Calculated properties

trigonal InGa5As6 (P31m, no. 157) by DFT-PBEsol → bulk elastic modulus 67 GPa
ZrSeF2 (P4/mmm) by DFT (LDA) → calculated maximum gap around the Fermi energy 0.635 eV, calculated energy of the lowest unoccupied state relative to the highest occupied state 0.635 eV
monoclinic MnVAlB2 (C2/m, no. 12) by WC (remark: doubtful: it includes the strain energy of another functional's geometry) → mixing energy relative to Mn2AlB2 and V2AlB2 in the Cmmm structure -17.56 meV atom⁻¹
monoclinic BiSb3S3Te3 (Cm, no. 8) by DFT (LDA) → atomic volume 27.3 A^3/atom